At the DFT-LDA level, AlCu (space group R-3m) (remark: doubtful: it includes the strain energy of another functional's geometry) shows an E − E(P-1) of 131.3 meV per atom.
At the PBE+D3 level, Al2SiO5 (space group C2/c, #15) shows an E − E(P-1) of 65.49 meV per atom.